First-principles data

HfAuCuIn (F-43m, no. 216) | LDA (remark: doubtful) | average Fermi velocity 7.082 10⁵ m/s
In$_3$Al$_2$P$_3$As$_2$ (R3m, no. 160) | HSE06 | calculated energy gap 1.53 eV